Computed values

MACE-MPA-0 (machine-learned potential) gives a 2D sheet of Mo1 S1 Se2 Te1 W1 a ΔE_mix vs. isostructural 2D WMoS3Te and 2D WMoSe3Te of 10.17 meV per atom.